Calculated properties

compound, case, method, remark, "Zn 1s binding energy shift without final-state effects, relative to the Zn average in the defect-free film [eV]", initial-state Zn 1s core-level binding energy shift relative to the same atom in the defect-free structure [eV]
a-GaZnO (Ga:Zn = 1:5), "Zn atom (bonded to 4 O; 3.18 Å from the defect) at an O vacancy holding one H (charge -1; as H on metal; the missing O was bonded to 2 Ga and 1 Zn; nearest metals Ga at 1.4 Å, Ga at 1.6 Å, Zn at 1.7 Å, Zn at 3.2 Å and Zn at 3.3 Å)", DFT-r2SCAN, "not checked against measurements; a learned potential made the glass; it may ionize in a larger cell; metals trap two of the electrons, and in HSE06 such forms are almost never as stable as charge +1; without the cell's charged background, about 0.2 eV higher per unit of positive charge; with the core hole its sign may differ", -0.28, -0.04